Calculated properties

Calculations on O29V12 (C2/m, #12) with r2SCAN+U yield a density of 3.70 g/cm³, an energy above competing phases of 27 meV/atom and a states at Fermi level of 0.06 per eV per atom.
In experiments on ZnSiP2 (I-42d), the density is 3.39 g/cm³ (X-ray). With LAK, we obtain for chalcopyrite-type zinc silicon phosphide a density of 3.32 g/cm³ and an energy above competing phases of -147 meV/atom.
Calculations on Ag2HgS2Se2Sn (C2, #5) with r2SCAN+rVV10 yield a density of 6.11 g/cm³, an energy above competing phases of 29 meV/atom and a cohesive energy of 3.04 eV/atom.
Calculations on B2Ba3Ni7 (R-3m, #166) with r2SCAN yield a density of 7.48 g/cm³, an energy above competing phases of 144 meV/atom, a cohesive energy of 4.29 eV/atom and a states at Fermi level of 0.39 per eV per atom.
With r2SCAN, we obtain for niobium monosulfide (P-6m2, #187) a density of 6.64 g/cm³, an energy above competing phases of 83 meV/atom, a cohesive energy of 5.76 eV/atom and a states at Fermi level of 0.63 per eV per atom.
With r2SCAN, we obtain for H4MgSr (Cmc21, #36) a density of 2.60 g/cm³, an energy above competing phases of -6 meV/atom and a cohesive energy of 2.63 eV/atom.
Calculations on Cl2O6Se2Sr3 (C2, #5) with r2SCAN yield a density of 4.00 g/cm³, an energy above competing phases of -27 meV/atom and a cohesive energy of 4.58 eV/atom.
In the lab, Al2Ti (I41/amd) shows a density of 3.512 g/cm³ (X-ray density). With r2SCAN, we obtain for Al2Ti (Cmmm, #65) a density of 3.59 g/cm³, an energy above competing phases of -17 meV/atom, a cohesive energy of 4.42 eV/atom and a states at Fermi level of 0.36 per eV per atom.
With r2SCAN+rVV10, we obtain for ordered ZnTe0.2Se0.8 (I-4m2, #119) a density of 5.44 g/cm³, an energy above competing phases of 14 meV/atom and a cohesive energy of 2.93 eV/atom.
Calculations on SrCaGe (Pnma) with r2SCAN yield a density of 3.63 g/cm³, an energy above competing phases of -32 meV/atom and a cohesive energy of 3.31 eV/atom.
Calculations on NbSe2Sn (P-6m2, #187) with r2SCAN yield a density of 6.46 g/cm³, an energy above competing phases of 24 meV/atom and a states at Fermi level of 0.31 per eV per atom.
With r2SCAN+rVV10, we obtain for Ag2CdSiTeSe3 (Cm) a density of 5.64 g/cm³, an energy above competing phases of 62 meV/atom and a cohesive energy of 3.23 eV/atom.
Calculations on BaLiP (P63/mmc, #194) with r2SCAN yield a density of 3.78 g/cm³, an energy above competing phases of -40 meV/atom and a cohesive energy of 3.44 eV/atom.
Calculations on Sn3Zr5 (P63/mcm, #193) with r2SCAN yield a density of 7.40 g/cm³, an energy above competing phases of -29 meV/atom, a cohesive energy of 5.39 eV/atom and a states at Fermi level of 0.48 per eV per atom.
Calculations on CaNb3O8 (Cm, #8) with r2SCAN yield a density of 4.30 g/cm³, an energy above competing phases of 97 meV/atom, a cohesive energy of 6.62 eV/atom and a states at Fermi level of 0.09 per eV per atom.
With r2SCAN, we obtain for CeRh2B2C (I4/mmm) a density of 8.39 g/cm³, an energy above competing phases of -44 meV/atom, a cohesive energy of 6.50 eV/atom and a states at Fermi level of 0.33 per eV per atom.
With r2SCAN, we obtain for Be2Te3Zn (Cc, #9) a density of 5.27 g/cm³, an energy above competing phases of 10 meV/atom and a cohesive energy of 3.14 eV/atom.
Calculations on AgAsRb2 (Cmcm, #63) with r2SCAN yield a density of 4.43 g/cm³, an energy above competing phases of -35 meV/atom and a cohesive energy of 2.27 eV/atom.
Calculations on CdZnSeS (R3m) with r2SCAN+rVV10 yield a density of 5.06 g/cm³, an energy above competing phases of 38 meV/atom and a cohesive energy of 3.01 eV/atom.
With r2SCAN, we obtain for CeNiSb (F-43m, #216) a density of 7.73 g/cm³, an energy above competing phases of 28 meV/atom and a cohesive energy of 4.64 eV/atom.
Calculations on Cs2Th2Te5 (Cmce) with r2SCAN+rVV10 yield a density of 6.46 g/cm³, an energy above competing phases of -26 meV/atom and a cohesive energy of 4.45 eV/atom.
Calculations on BiInTe (P21/m) with r2SCAN+rVV10 yield a density of 7.36 g/cm³, an energy above competing phases of 8 meV/atom and a cohesive energy of 2.86 eV/atom.
Measurements on BePo (F-43m) find a density of 7.3 g/cm³ (sphalerite). With r2SCAN+rVV10, we obtain for zinc blende beryllium polonide (F-43m, #216) a density of 7.25 g/cm³, an energy above competing phases of -105 meV/atom and a cohesive energy of 3.28 eV/atom.
Measurements on MgGeN2 (Pna21) find a density of 4.41 g/cm³ (X-ray density, X-ray powder diffraction). Calculations on orthorhombic magnesium germanium nitride (Pna21, #33) with r2SCAN yield a density of 4.41 g/cm³, an energy above competing phases of -257 meV/atom and a cohesive energy of 4.51 eV/atom.